| Formula | Space group | Functional | Formation energy from the elements [eV atom⁻¹] |
|---|---|---|---|
| BaLuMn₂O₆ | P4/mmm | DFT (PBEsol) | -2.46 |
| In₄Ga₂P₅As | P3m1 | PET-MAD-S 1.6 (machine-learned potential) | -0.38 |